DFT results

With PBEsol, we obtain for AsGaN3Sc3 [P3m1] (at the lattice parameters of GaIn3N3As) an elastic stiffness c11 of 125.4 GPa, an elastic stiffness c12 of 62.18 GPa, an elastic stiffness c13 of 62.63 GPa, an elastic stiffness c33 of 143.2 GPa and an elastic stiffness c44 of -6.10 GPa.
Calculations on TiMn2Fe5 intermetallic [I4/mmm] with SevenNet-l3i5 (machine-learned potential) yield an elastic stiffness c11 of 203.4 GPa, an elastic stiffness c12 of 206.0 GPa, an elastic stiffness c13 of 167.9 GPa, an elastic stiffness c33 of 287.5 GPa and an elastic stiffness c44 of 106.2 GPa.
Calculations on Zr4Ir3RhPt4Zn4 [P-43m] with MACE-MPA-0 (machine-learned potential) yield an elastic stiffness c11 of 119.1 GPa, an elastic stiffness c12 of 200.3 GPa and an elastic stiffness c44 of 68.91 GPa.
Calculations on PtTi7 intermetallic [Fm-3m] with PET-OMAD-S (machine-learned potential) yield an elastic stiffness c11 of 93.44 GPa, an elastic stiffness c12 of 140.7 GPa and an elastic stiffness c44 of 33.04 GPa.
Calculations on Ag2ReF6 [P-3m1] with PBEsol (remark: doubtful: the cell is unstable against strain in DFT) yield an elastic stiffness c11 of 78.04 GPa, an elastic stiffness c12 of 53.04 GPa, an elastic stiffness c13 of 43.91 GPa, an elastic stiffness c33 of 67.12 GPa and an elastic stiffness c44 of -12.27 GPa.
With vdW-DF2, we obtain for BePb3S4 [P-43m] (remark: doubtful: the cell is unstable against strain in DFT) an elastic stiffness c11 of 48.35 GPa, an elastic stiffness c12 of 37.04 GPa and an elastic stiffness c44 of -27.35 GPa.
With PET-OMat-S (machine-learned potential), we obtain for Mg2La2Pt3 intermetallic [R-3m] an elastic stiffness c11 of 85.98 GPa, an elastic stiffness c12 of 88.47 GPa, an elastic stiffness c13 of 53.35 GPa, an elastic stiffness c33 of 104.3 GPa and an elastic stiffness c44 of 16.42 GPa.
Calculations on LaP2 [Fm-3m] with r2SCAN (remark: doubtful: the cell is unstable against strain in DFT) yield an elastic stiffness c11 of -27.72 GPa, an elastic stiffness c12 of 98.77 GPa and an elastic stiffness c44 of 20.39 GPa.
With LDA, we obtain for titanium digermanide (TiGe2) [I4/mmm] (remark: doubtful: the cell is unstable against strain in DFT) an elastic stiffness c11 of 100.6 GPa, an elastic stiffness c12 of 164.6 GPa, an elastic stiffness c13 of 88.23 GPa, an elastic stiffness c33 of 210.4 GPa and an elastic stiffness c44 of 100.1 GPa.
Calculations on the lithium mercury thallium telluride LiHg2TlTe4 [I-42m] with SevenNet-0+D3(BJ) (machine-learned potential) yield an elastic stiffness c11 of 30.20 GPa, an elastic stiffness c12 of 35.36 GPa, an elastic stiffness c13 of 33.51 GPa, an elastic stiffness c33 of 44.03 GPa and an elastic stiffness c44 of 6.52 GPa.
With SevenNet-l3i5 (machine-learned potential), we obtain for Ni5FeCo4 intermetallic [P4/mmm] (at the lattice parameters of Mn5FeCo4) an elastic stiffness c11 of 154.0 GPa, an elastic stiffness c12 of 244.9 GPa, an elastic stiffness c13 of 223.5 GPa, an elastic stiffness c33 of 216.8 GPa and an elastic stiffness c44 of 166.0 GPa.
With PET-OMat-S (machine-learned potential), we obtain for NiCo3Ag3Cu intermetallic [P-4m2] an elastic stiffness c11 of 133.6 GPa, an elastic stiffness c12 of 147.5 GPa, an elastic stiffness c13 of 115.5 GPa, an elastic stiffness c33 of 175.8 GPa and an elastic stiffness c44 of 51.11 GPa.
Calculations on magnesium hafnate (MgHfO3) [P4mm] with SevenNet-0 (machine-learned potential) (remark: doubtful: the cell is unstable against strain in DFT) yield an elastic stiffness c11 of 208.2 GPa, an elastic stiffness c12 of 27.76 GPa, an elastic stiffness c13 of 87.80 GPa, an elastic stiffness c33 of 103.2 GPa and an elastic stiffness c44 of -183.3 GPa.
Calculations on the zirconium copper antimonide ZrCu2Sb [P63/mmc] with PBEsol (remark: doubtful: the cell is unstable against strain in DFT) yield an elastic stiffness c11 of 119.8 GPa, an elastic stiffness c12 of 189.2 GPa, an elastic stiffness c13 of 73.92 GPa, an elastic stiffness c33 of 203.3 GPa and an elastic stiffness c44 of 28.52 GPa.
Calculations on copper dialuminide (CuAl2) [I4/mmm] with HISS (remark: doubtful: differences from other cells or methods may come from unequal k-meshes, smearings or other settings) yield an elastic stiffness c11 of 145.9 GPa, an elastic stiffness c12 of 97.84 GPa, an elastic stiffness c13 of 69.86 GPa, an elastic stiffness c33 of 162.3 GPa and an elastic stiffness c44 of 5.88 GPa.
Calculations on TaAg2 intermetallic [P6422] with PET-MAD-S 1.6 (machine-learned potential) yield an elastic stiffness c11 of 256.8 GPa, an elastic stiffness c12 of 135.2 GPa, an elastic stiffness c13 of 100.7 GPa, an elastic stiffness c33 of 252.8 GPa and an elastic stiffness c44 of -251.8 GPa.
Calculations on silane (SiH4) [I-43m] with r2SCAN+D3(BJ) yield an elastic stiffness c11 of 3.56 GPa, an elastic stiffness c12 of 4.04 GPa and an elastic stiffness c44 of 5.34 GPa.
Calculations on scandium aluminate (ScAlO3) [R-3c] with WC (remark: doubtful: the cell is unstable against strain in DFT) yield an elastic stiffness c11 of 161.6 GPa, an elastic stiffness c12 of 436.1 GPa, an elastic stiffness c13 of 89.64 GPa, an elastic stiffness c33 of 316.6 GPa and an elastic stiffness c44 of 110.2 GPa.
Calculations on the lutetium copper sulfide Lu2Cu2S5 [P42/m] with PET-OMat-S (machine-learned potential) yield an elastic stiffness c11 of 96.75 GPa, an elastic stiffness c12 of 65.37 GPa, an elastic stiffness c13 of 40.65 GPa, an elastic stiffness c33 of 170.2 GPa and an elastic stiffness c44 of -70.83 GPa.
With PBEsol, we obtain for Fe4Ni5 intermetallic [I4/m] (remark: doubtful: the cell is unstable against strain in DFT) an elastic stiffness c11 of 119.1 GPa, an elastic stiffness c12 of 307.2 GPa, an elastic stiffness c13 of 195.6 GPa, an elastic stiffness c33 of 241.8 GPa and an elastic stiffness c44 of 117.0 GPa.
With SevenNet-l3i5 (machine-learned potential), we obtain for the copper cadmium sulfide Cu2CdS4 [I41/a] (remark: doubtful: it relaxed to a cell whose proportions differ from the given one's by over 8%) an elastic stiffness c11 of 86.71 GPa, an elastic stiffness c12 of 49.95 GPa, an elastic stiffness c13 of 47.92 GPa, an elastic stiffness c33 of 104.2 GPa and an elastic stiffness c44 of -13.60 GPa.
Calculations on carbon diselenide (CSe2) [P42/mnm] (P = 4 GPa) with rVV10 yield an elastic stiffness c11 of 30.01 GPa, an elastic stiffness c12 of 32.10 GPa, an elastic stiffness c13 of 24.79 GPa, an elastic stiffness c33 of 39.60 GPa and an elastic stiffness c44 of 9.95 GPa.
With PBEsol, we obtain for As2CLi2 [I4/mmm] an elastic stiffness c11 of 35.03 GPa, an elastic stiffness c12 of 10.23 GPa, an elastic stiffness c13 of 15.31 GPa, an elastic stiffness c33 of 16.11 GPa and an elastic stiffness c44 of -1.23 GPa.
Calculations on BaS [P63mc] with PET-OMat-S (machine-learned potential) (remark: doubtful: the cell is unstable against strain in DFT) yield an elastic stiffness c11 of 36.25 GPa, an elastic stiffness c12 of 48.28 GPa, an elastic stiffness c13 of 8.03 GPa, an elastic stiffness c33 of 35.53 GPa and an elastic stiffness c44 of 9.97 GPa.